{"compound": "monoclinic (P21/c) HfO2 with Ba on 6.25% of the cation sites and compensating vacancies on 3.12% of the O sites", "system": "clamped to the polar phase's (111) plane at +2% biaxial strain, in its own lowest orientation, one quasi-random Hf30Ba2O62 cell", "method": "r2SCAN+rVV10", "remark": "the monoclinic phase is strongly distorted", "mean Bader charge on Ba atoms [e]": 1.56, "mean Bader charge on Hf atoms [e]": 2.72, "mean Bader charge on O atoms [e]": -1.37}